Computed values

Compound; Space group; System; Theory; Surface energy [J/m²]
monoclinic RbNaCdO₂; C2/c; (001)-oriented surface, 4.8 Å film; HSE06 hybrid DFT; 0.38